At the PET-OMAD-S (machine-learned potential) level, a neutral In-on-Ga antisite defect in CuPt-ordered In0.5Ga0.5As (No. 160) (28-atom supercell, referenced to the pure elements) shows a formation enthalpy of 0.12 eV. According to TPSS, Cs2CuF6 (Fm-3m) has a largest on-site spin moment of 0.495 Bohr magnetons. According to PET-OMAD-S (machine-learned potential), NaScZn4N4 (No. 10) has a bulk modulus K of 126 GPa. According to HSE06@PBE, the (001) surface of ZnS2 (Pa-3) (12.0 Å film) has a theoretical direct gap E_g,dir of 2.973 eV. According to PBE+D3(BJ), the (100) surface of Sb2POCl (P4/nmm) (3.9 Å film) (remark: doubtful: it includes the strain energy of another functional's geometry) has a surface energy of 0.47 J/m^2. According to DFT-PBEsol, Be substituting for Al in BAlAs2 (No. 156) (site fraction 1/9) has a unit cell dimension a of 3.619 angstrom, a c of 6.233 angstrom, an avg. dopant–NN distance (4 neighbors) of 2.207 angstrom and a relative change in mean atomic volume of -2.399 %. According to DFT-PBE, ordered AlAs0.5P0.5 (No. 11) has a bulk modulus K of 67 GPa. At the PBEsol+D3(BJ) level, the (100) surface of monoclinic InGaO3 (C2/m) (12.9 Å film) (remark: doubtful: it includes the strain energy of another functional's geometry) shows a surface energy of 0.86 J/m^2. At the DFT-HSE06 level, the neutral Pt vacancy in a sheet of platinum disulphide (simulation box of 36 atoms) shows a conduction band minimum below the vacuum level of 5.57 eV. According to r2SCAN+rVV10, dicalcium lead tetraoxide (No. 55) has an E_form of -2.43 eV/atom. At the MACE-MPA-0 (machine-learned potential) level, Zr6CN5 (No. 12) (remark: without LO-TO splitting) shows a highest-frequency Γ mode without LO–TO splitting of 525 cm^-1. According to HSE06@PBE, gallium sesquioxide (No. 148) has a theoretical bandgap energy of 4.03 eV. When Ga2O3 (C2/m) is measured, the band gap is 4.85 eV (300 K). At the WC level, an AuCuSn8(100) slab (No. 21) (9.7 Å thin film) shows a mean density of states in a window of roughly ±0.2 eV centred on E_F of 0.484 states/eV per atom. According to PET-OMAD-S (machine-learned potential), an ordered Si0.5Ge0.5(11-20) slab (No. 156) (hydrogen-terminated film, 8.0 Å thick) has an E_surf with the bulk solid and H2 molecules as reference states of 0.219 J/m^2. According to MACE-MPA-0 (machine-learned potential), a molybdenum monophosphide(11-20) slab (No. 187) (6.5 Å thin film) has a surface energy of 2.29 J/m^2. According to DFT (LDA), hafnium(IV) chloride (No. 13) has an electron effective mass m* of 1.65 m₀. At the DFT-PBEsol level, the (110) surface of Heusler FeCo2In (Fm-3m) (4.2 Å film) shows a magnetization M of 1.36 Bohr magnetons per atom. At the DFT-r2SCAN level, a neutral Cd vacancy (site 2 of 2) in Cd3ZnS4 (P-42m) (under -0.5% of biaxial strain in the (001) plane, 32-atom cell, from the pure elements) shows a formation enthalpy of 4.40 eV. At the PBE+D3(BJ) level, O1-cobalt(IV) oxide (No. 164) shows a magnetization M of 0.29 Bohr magnetons per atom. According to DFT-PBEsol, Pb4TeSe3 (Pm-3m) has a D_calc of 8.388 g/cm3, a mean nearest-neighbour (NN) spacing of 3.091 angstrom, a unit cell dimension a of 6.182 angstrom, a mean interatomic distance between selenium and its 6 nearest neighbouring atoms of 3.091 angstrom and a mean interatomic distance between tellurium and its 6 nearest neighbouring atoms of 3.091 angstrom. At the SevenNet-l3i5 (machine-learned potential) level, HfIr3Co3As4 (No. 38) shows an E_form of -0.36 eV/atom. At the DFT-r2SCAN level, Al5Ga3As4Sb4 (No. 6) shows a theoretical bandgap energy of 0.37 eV. At the DFT (LDA) level, the neutral Sc vacancy in scandium(III) nitride (No. 225) (32-atom simulation cell, N-rich chemical potentials) shows a formation enthalpy of 5.34 eV. According to r2SCAN+D4, a Ga2NP(11-20) slab (No. 156) (7.0 Å thin film) has an IP of 5.50 eV. At the PET-OMAD-S (machine-learned potential) level, Ag3NbTe3S (No. 160) shows a bulk modulus K of 25 GPa. According to DFT-PBEsol, NiCu5 (No. 12) has a closest atom–atom distance of 2.488 angstrom. At the DFT-PBEsol level, a diiron silicide(001) slab (No. 139) (17.6 Å thin film) shows a mean density of states in a window of roughly ±0.2 eV centred on E_F of 0.885 states/eV per atom, a spin polarisation near the Fermi level of -9.49 % and a largest on-site spin moment of 2.186 Bohr magnetons. At the mBJ level, AlInPSb (No. 8) shows a theoretical bandgap energy of 1.07 eV. According to DFT-HSE06, a (11-20) slab of lithium gallium diselenide (thickness: approx. 8 Å, indexing: ordered cell, substitution: S for outermost Se) has an IP of 6.41 eV. According to revPBE, a Ni2Ag3(100) slab (No. 12) (7.6 Å thin film) has a workfunction of 4.33 eV. According to AM05, ordered Ta0.5Nb0.5 (No. 67) has an E_form of 0.00 eV/atom. According to HSEsol, an Al5PAs3Sb(010) slab (No. 44) (6.1 Å thin film) (remark: doubtful: the cell's symmetry or starting geometry may have kept it from a lower structure) has a theoretical bandgap energy of 0.42 eV.